Simulation summary

Compound	Space group	Case	Theory	Remark	Result
hexagonal GaN (gallium(III) nitride)	P6_3mc	lattice Ga atom given an initial recoil energy, wurtzite, coordinated by 4 N, 192-atom supercell at 0 K, recoil direction about 3° from [11-20] and 33° from the direction to a bonded neighbor, impact parameter 0.2 Å with the Ga atom 3.2 Å ahead	r²SCAN molecular dynamics	-	maximum PKA displacement at a recoil energy of 35.7 eV 2.11 angstrom; maximum PKA displacement at a recoil energy of 42.8 eV 2.24 angstrom; maximum PKA displacement at a recoil energy of 51.4 eV 2.39 angstrom; maximum PKA displacement at a recoil energy of 61.6 eV 2.55 angstrom
a shorted capacitor of wurtzite AlN (0001) between WSi2(110) electrodes	-	8 cation planes thick, tetragonal WSi2 strained to fit the film, abrupt single-domain model, polarized from bottom to top, with one N moved from the film's outermost layer into the electrode at the top interface, one per 75 Å², neutral cell	LDA on r²SCAN+rVV10 geometries	not checked against measurements; an electrode reconstructed	net energy of relocating that N atom into the electrode 4.07 eV
amorphous oxide with a metal composition of In:Ga:Zn = 3:2:1	-	O atom (neighbours In at 2.06 Å (which has 5 O), In at 2.07 Å (5 O), In at 2.08 Å (6 O); 2.41 Å from the defect) at an O vacancy (charge +2; the missing O was bonded to 4 In; nearest metals In at 2.4 Å, In at 2.4 Å, In at 2.6 Å, In at 2.7 Å and Ga at 3.3 Å), spectrum broadened by 1 eV, photon energies calibrated using the experimental ZnO peak	LAK with a full core hole on r²SCAN geometries	such values missed their lab check; a learned potential made the glass; includes a lasting rearrangement of the glass	O K-edge onset energy (σ = 0.25 Mb) 531.42 eV; center of mass of the O K-edge XAS spectrum between 528 and 548 eV 538.10 eV; O K-edge XAS peak position (1st of 3 peaks) 533.4 eV; O K-edge absorption peak energy (2nd of 3 peaks) 538.6 eV; energy of the 3rd of 3 peaks in the O K-edge XAS spectrum 543.4 eV
gas-phase reaction Si(OCH3)4 + HCOOH → Si(OCH3)3(OCHO) + CH3OH	-	-	PW6B95-D3(BJ)//ωB97X-D3(BJ)	the same calculation in ωB97M-V missed its lab check on activation energies	singlet TS enthalpy relative to isolated reactants (T = 298 K) 30.1 kJ mol⁻¹